When amorphous As44Te36.4Se19.6 is calculated with a learned potential, the density is 4.968 g/cm³, the number density is 31.53 atoms/nm³ and the mean coordination is 2.489.

When a-Al–Ta–Si–O (18.5 at.% Al, 12.7 at.% Ta, 3.1 at.% Si and 65.7 at.% O) is calculated with a learned potential, the density is 4.838 g/cm³, the number density is 74.07 atoms/nm³ and the mean coordination of the cations is 4.772.

We ran r²SCAN on a-Zr–Al–O–N (28.3 at.% Zr, 8.5 at.% Al, 51.2 at.% O and 12 at.% N) (remark: a learned potential made the glass) and found that its static dielectric constant is 22.2.

When a-Ta–Ti–Si–O (23.5 at.% Ta, 3.8 at.% Ti, 2.1 at.% Si and 70.6 at.% O) is calculated with r²SCAN (remark: a learned potential made the glass), the static dielectric constant is 17.7.